First-principles data

According to revTPSS, KAlSe$_2$ in I4/mcm (ε$_{biax}$ = +1.2% in the (001) plane) (remark: doubtful) has a hole conductivity effective mass (directional harmonic mean) of 0.816 m₀.
According to DFT-r2SCAN, Hf$_4$Ti$_2$SiGe$_3$ in Amm2 has a length of lattice vector a of 3.738 angstrom, a lattice constant b of 9.742 angstrom, a c-axis lattice parameter of 9.720 angstrom, a volumetric mass density of 9.905 g/cc, a mean NN distance of 2.625 angstrom and a distance from germanium to the closest atom in its first coordination shell of 2.519 angstrom.